Simulation summary

Crystal; Case; Theory; Remark; Mean bulk-based ionization potential (IP) of the top and bottom surfaces [eV]
free-standing (010) slab of polar orthorhombic (Pca21) Hf₀.₅Zr₀.₅O₂ with 6 cation layers; polarization along the c axis, alternating Hf/Zr layers, coverage of 2 HCl per 27 Å² on each surface; one-shot HSE06 on r²SCAN+rVV10 orbitals and geometries; "this method missed its lab check; sensitive to the arrangement of H; the k-mesh can miss a band edge"; 9.48